DFT results

L10 CoPt (P4/mmm), dilute Si solute by DFT (r2SCAN) (remark: it replaces Co; with a chemical potential of -0.1 eV for the replaced atom) → impurity solution energy relative to its pure element -1.23 eV
Mg8Rh2Pd (C2/m), (010) surface, ending in Mg8Rh2Pd over Mg8Rh2Pd by DFT (r2SCAN) → Δz of surface Rh (positive away from the slab center) -0.25 Å, Δz of surface Pd (positive away from the slab center) -0.51 Å
RbNiCl3 (P63/mmc), (11-20) surface, ending in Cl over RbNiCl, from the bulk band edges by r2SCAN+U → valence band maximum below the vacuum level 7.27 eV
SrRuO3 (I4/mcm), dilute Y solute by DFT (r2SCAN) (remark: it replaces Ru; with a chemical potential of -1.12 eV for the replaced atom) → impurity solution energy relative to its pure element -7.41 eV
Zr₃GeO₈ (I4̄2m), (0 0 1) slab, outermost layer 2 O, subsurface ZrGe, from the bulk band edges by DFT (r2SCAN) → electron affinity 3.29 eV
4H-silicon carbide, complex of a boron atom occupying a carbon lattice site and an oxygen atom occupying a carbon lattice site by DFT (r2SCAN) → (+/0) thermodynamic transition level above the valence band edge 2.04 eV, (0/−) thermodynamic transition level above the valence band edge 2.26 eV
TiGe2O6 (C2/c), (100) surface, ending in half a plane of O over Ge, half a plane of O and O by DFT (r2SCAN) → calculated forbidden gap width at the crystal surface 3.81 eV
LaScCu₂Si₂ (P3̄m1), (0001) slab, outermost layer Si, subsurface Cu by DFT (r2SCAN) → work function Φ 5.05 eV
Pt3Ge0.75Ga0.25 (I4/mcm), random alloy by DFT (r2SCAN) (remark: The cell didn't keep the structure that is given, since the atoms of one kind of site moved 0.19 Å together, so its values are those of a distorted form) → cell volume per atom 15.3 Å3/atom
CuAl2-type AgIn₂, (1 0 0) slab, outermost layer In, subsurface Ag by DFT (r2SCAN) → work function Φ 4.12 eV
La₃MoN₅ (I4/mcm), (1 0 1) slab, outermost layer a half layer of N, subsurface La, from the bulk band edges by hybrid DFT (HSE06) → electron affinity 2.72 eV
Hf2SnC MAX phase (P63/mmc), (10-10) surface, ending in Sn (out of Hf2Sn) over 2 Hf (out of Hf2Sn) and 2 C by DFT (r2SCAN) → half the trace of the surface stress tensor (tensile positive) 1.8 N/m
Na3MgHP2O8 (P-1), (010) surface, ending in half a plane of NaMg over 2 O by DFT (r2SCAN) → γ_surf 0.78 J/m²
diamond-cubic silicon (Fd3̄m), interstitial cobalt (Coᵢ) diffusion, net charge 0, unpaired electrons: 1 by DFT (r2SCAN) → E_mig for 3D diffusion 0.25 eV
Zr5Ga3 (P63/mcm), (0001) surface, ending in half a plane of Zr over Zr3Ga3 by DFT (r2SCAN) → Δz of surface Zr (positive away from the slab center) -0.10 Å
potassium phosphide (K₃P) (P6₃/mmc), (101̄1) slab, outermost layer K, subsurface 2 K, from the bulk band edges by r2SCAN+rVV10 → valence band maximum below the vacuum level 1.99 eV
WMo3 (P4/mmm), (001) surface, ending in Mo over Mo and W and, on the other side, ending in Mo over W by DFT (r2SCAN) → mean surface excess energy per unit area 3.55 J/m², mean tensile surface stress τ (in-plane average) 3.1 N/m
Y₁₁Nb₃O₂₄ (P1), (1̄ 1 2) slab, outermost layer O, subsurface 3 O, from the bulk band edges by hybrid DFT (HSE06) → valence band maximum below the vacuum level 7.18 eV
DyCrB₄ (Pbam), (2 1 1) slab, outermost layer DyCrB₄, subsurface DyCrB₄ by DFT (r2SCAN) → γ_surf 2.61 J/m²
ZrMn₆Ge₆ (P6/mmm), (101̄0) slab, outermost layer ZrMn₂Ge₂, subsurface 2 Ge by DFT (r2SCAN) → work function Φ 4.21 eV
CuAlSeS (I2₁2₁2₁), (1 1 0) slab, outermost layer CuAlSe₂, subsurface CuAlS₂, from the bulk band edges by DFT (r2SCAN) → valence band maximum below the vacuum level 5.49 eV
EuPdIn₂ (Cmcm), (0 0 1) slab, outermost layer In, subsurface EuPd by DFT (r2SCAN) → Δz of surface In (positive away from the slab center) -0.07 Å
CuHP₂O₆ (C2/c) by r2SCAN+rVV10 → geometric thickness of one layer (without vdW radii) 4.05 Å, basal spacing of the crystal 4.96 Å, closest interlayer contact distance 2.74 Å
CrNiP (Pnma), dilute Nb impurity by DFT (r2SCAN) (remark: it replaces Cr; with a chemical potential of -0.87 eV for the replaced atom) → impurity solution energy relative to its pure element -1.38 eV
rutile NiF2 (P42/mnm), (101) surface, ending in F over Ni, from the bulk band edges by hybrid DFT (HSE06) → valence band maximum below the vacuum level 8.84 eV
LaRu2As2 (I4/mmm), dilute Al solute by DFT (r2SCAN) (remark: it replaces As; with a chemical potential of -0.68 eV for the replaced atom) → impurity solution energy relative to its pure element -0.48 eV
Ag₂CuSnSe₄ (I4̄), (1 1 0) slab, outermost layer Se, subsurface AgSn by r2SCAN+rVV10 → work function Φ 5.40 eV
Pt₅SnSi (P4/mmm), (1 1 2) slab, outermost layer 2 Pt, subsurface PtSnSi by DFT (r2SCAN) → work function Φ 5.22 eV
ZrCuSi (Pnma), (1 0 0) slab, outermost layer a half layer of Zr, subsurface a half layer of Zr and Cu by DFT (r2SCAN) → Δz of surface Zr (positive away from the slab center) -0.14 Å
ordered PbZr₀.₇₅Ti₀.₂₅O₃ (I4mm), (1 0 0) slab, outermost layer Zr₃TiO₈, subsurface Pb₄O₄, from the bulk band edges by DFT (r2SCAN) → electron affinity 2.90 eV
GdAl₃ (R3̄m), (011̄2) slab, outermost layer Al, subsurface Gd by DFT (r2SCAN) → work function Φ 3.78 eV
KNa2FeO3 (Pnma), (100) surface, ending in half a plane of Na4O2 over KFeO by r2SCAN+U → γ_surf 0.90 J/m²